At the BLYP level, chalcopyrite GaCuSe$_{2}$ shows a calculated HOMO-LUMO energy gap ΔE$_{HL}$ of 0.136 eV. At the B3LYP level, a selenium-for-chlorine substitution (SeCl) (site 1 of 2) in TaFr$_{2}$SCl$_{5}$ in I4mm, tetragonal (1/20 substitution) shows a calculated HOMO-LUMO energy gap ΔE$_{HL}$ of 1.699 eV, a total magnetization of the cell of 1 Bohr magnetons and a max. atomic spin moment m$_{s}$ of 0.521 Bohr magnetons. At the HSE06 hybrid DFT level, Ru substituting for Si (site 2 of 2) in SiSe2 in P21/c (1 in 8) shows a calculated HOMO-LUMO energy gap ΔE$_{HL}$ of 0.923 eV. At the RS-DDH level, V substituting for La in fergusonite LaNbO4 in C2/c (1 in 4) shows a calculated HOMO-LUMO energy gap ΔE$_{HL}$ of 3.862 eV, a total magnetization of the cell of 2 Bohr magnetons and a max. atomic spin moment m$_{s}$ of 1.868 Bohr magnetons.